Calculated properties

- SrCa₃O₄ (#221): rigid-ion Morse (force field) atomic volume 14.5 Å³ per atom